Calculated properties

H2O⁺ formation by elimination of neutral AlCl2 from gas-phase AlCl2(OH2)⁺
functional: ωB97M-V//ωB97X-D3(BJ)
remark: not checked against measurements
E_diss at 0 K: 7.09 eV

gas-phase dissociation Sc(vinyl)Cl2⁻ (rearranged) → Sc(vinyl)Cl⁻ + Cl
functional: ωB97M-V//ωB97X-D3(BJ)
remark: not checked against measurements
E_diss at 0 K: 5.63 eV

gas-phase reaction AlHCl⁻ → AlCl + H⁻
functional: ωB97M-V//ωB97X-D3(BJ)
remark: not checked against measurements
E_diss at 0 K: 2.22 eV

gas-phase dissociation c-C4HF7⁻ (much stretched) → c-C4F7 + H⁻, parent molecule: heptafluorocyclobutane
functional: ωB97M-V//ωB97X-D3(BJ)
remark: not checked against measurements
E_diss at 0 K: 3.78 eV

the gas-phase dissociation HfPhCl3⁻ → HfCl3⁻ + Ph
functional: ωB97M-V//ωB97X-D3(BJ)
remark: not checked against measurements
E_diss at 0 K: 3.50 eV

gas-phase dissociation GaH2Ph⁺ → GaH2 + Ph⁺
functional: ωB97M-V//ωB97X-D3(BJ)
remark: not checked against measurements
E_diss at 0 K: 2.90 eV

the gas-phase dissociation Mo(NtBu)F⁻ → Mo(NtBu) + F⁻
functional: ωB97M-V//ωB97X-D3(BJ)
remark: not checked against measurements; a ground state's spin is unsure
E_diss at 0 K: 4.08 eV

gas-phase dissociation Hacnac⁻ → CH3NHC(CH3)CHCO⁻ + CH3, parent molecule: 4-methylamino-3-penten-2-one
functional: ωB97M-V//ωB97X-D3(BJ)
remark: not checked against measurements; a ground state's spin is unsure; more diffuse functions might bind the anion more; the ion is at best metastable; a dipole-bound anion wouldn't show in this basis
E_diss at 0 K: 3.17 eV

reaction TeO2Br⁺(g, rearranged) → TeOBr⁺(g) + O(g)
functional: ωB97M-V//ωB97X-D3(BJ)
remark: not checked against measurements
E_diss at 0 K: 2.02 eV

gas-phase dissociation AlMe2(NiPr2)⁺ → AlMe2 + NiPr2⁺ (rearranged)
functional: ωB97M-V//ωB97X-D3(BJ)
remark: not checked against measurements
E_diss at 0 K: 1.94 eV

gas-phase dissociation WO2(OMe)⁻ → WO2⁻ + OCH3
functional: ωB97M-V//ωB97X-D3(BJ)
remark: not checked against measurements
E_diss at 0 K: 4.77 eV

gas-phase dissociation PdCp(allyl)⁺ → PdCp⁺ + allyl
functional: ωB97M-V//ωB97X-D3(BJ)
remark: not checked against measurements
E_diss at 0 K: 2.87 eV

the gas-phase dissociation MoCl5(SH)⁻ → MoCl4(SH) + Cl⁻
functional: ωB97M-V//ωB97X-D3(BJ)
remark: not checked against measurements; far from the other functionals
E_diss at 0 K: 2.04 eV

gas-phase dissociation Mg(SMe)2⁺ → Mg(SMe)⁺ + SMe
functional: ωB97M-V//ωB97X-D3(BJ)
remark: not checked against measurements
E_diss at 0 K: 1.71 eV

gas-phase elimination of atomic fluorine from RuF6⁺ yielding RuF5⁺
functional: ωB97M-V//ωB97X-D3(BJ)
remark: not checked against measurements; a ground state's spin is unsure; the ion may have a lower form
E_diss at 0 K: 0.15 eV

NbF4⁺ → F⁺ + NbF3 in the gas phase
functional: ωB97M-V//ωB97X-D3(BJ)
remark: not checked against measurements; a ground state's spin is unsure
E_diss at 0 K: 14.87 eV

gas-phase dissociation TaCl4(NEtMe)⁺ → TaCl4⁺ + NEtMe
functional: ωB97M-V//ωB97X-D3(BJ)
remark: not checked against measurements; the ion is at best metastable
E_diss at 0 K: 1.99 eV

the gas-phase dissociation SMe⁻ → CH3 + S⁻, parent molecule: methanethiyl radical
functional: ωB97M-V//ωB97X-D3(BJ)
remark: not checked against measurements
E_diss at 0 K: 2.85 eV

gas-phase elimination of atomic chlorine from LaCl2Br⁺ yielding LaClBr⁺
functional: ωB97M-V//ωB97X-D3(BJ)
remark: not checked against measurements
E_diss at 0 K: 1.53 eV

the gas-phase dissociation SiHClI2⁻ → SiHClI + I⁻
functional: ωB97M-V//ωB97X-D3(BJ)
remark: not checked against measurements
E_diss at 0 K: 1.39 eV

the gas-phase dissociation InFBr2⁻ → InBr2 + F⁻
functional: ωB97M-V//ωB97X-D3(BJ)
remark: not checked against measurements
E_diss at 0 K: 3.56 eV

reaction ScH2(OH)⁺(g, rearranged) → ScH(OH)⁺(g) + H(g)
functional: ωB97M-V//ωB97X-D3(BJ)
remark: not checked against measurements
E_diss at 0 K: 2.20 eV

IrF⁺ + CO dissociation channel of isolated IrF(CO)⁺
functional: ωB97M-V//ωB97X-D3(BJ)
remark: not checked against measurements
E_diss at 0 K: 2.28 eV

gas-phase dissociation ZrCl(OMe)2⁺ → Zr(OMe)2⁺ + Cl
functional: ωB97M-V//ωB97X-D3(BJ)
remark: not checked against measurements
E_diss at 0 K: 4.73 eV

gas-phase dissociation 2-C5F8⁻ → CF3CF2CCCF2 + F⁻, parent molecule: octafluoro-2-pentyne
functional: ωB97M-V//ωB97X-D3(BJ)
remark: not checked against measurements
E_diss at 0 K: 2.59 eV

the gas-phase dissociation CH2FCH2⁺ (rearranged) → C2H4 + F⁺, parent molecule: 2-fluoroethyl radical
functional: ωB97M-V//ωB97X-D3(BJ)
remark: not checked against measurements
E_diss at 0 K: 11.85 eV

gas-phase elimination of atomic bromine from SiCl2Br⁺ yielding SiCl2⁺
functional: ωB97M-V//ωB97X-D3(BJ)
remark: not checked against measurements
E_diss at 0 K: 3.89 eV

gas-phase dissociation BMe(OtBu)⁺ → B(OtBu) + CH3⁺
functional: ωB97M-V//ωB97X-D3(BJ)
remark: not checked against measurements
E_diss at 0 K: 6.85 eV

ScCl2I⁺ → I⁺ + ScCl2 in the gas phase
functional: ωB97M-V//ωB97X-D3(BJ)
remark: not checked against measurements; unsure, as CCSD(T) disagrees; includes a large, rough spin-orbit shift
E_diss at 0 K: 4.19 eV

the gas-phase dissociation ReO2H⁻ → Re(O)H⁻ + O
functional: ωB97M-V//ωB97X-D3(BJ)
remark: not checked against measurements
E_diss at 0 K: 7.86 eV

the gas-phase dissociation Ru(cod)(CO)⁺ → Ru(cod)⁺ + CO, cod: 1,5-cyclooctadiene
functional: ωB97M-V//ωB97X-D3(BJ)
remark: not checked against measurements; far from the other functionals
E_diss at 0 K: 1.48 eV

H⁻ + OF dissociation channel of the weakly bound gas-phase adduct HOF⁻
functional: ωB97M-V//ωB97X-D3(BJ)
remark: not checked against measurements
E_diss at 0 K: 6.14 eV